DFT results

compound  case  functional  remark  transition level above valence band of Al0.25Ga0.75N (+1/0) [eV]
an Al vacancy near the interface of SiO2 on the polar faces of Al0.25Ga0.75N  5.9 Å into the Al0.25Ga0.75N from interface 1, the metal face, (0001), of Al0.25Ga0.75N against SiO2, at a site bonded to 4 N  TASK  one site in one model; a metastable level in HSE06; a broken-symmetry spin state; the same calculation in HSE06 missed its lab check  0.08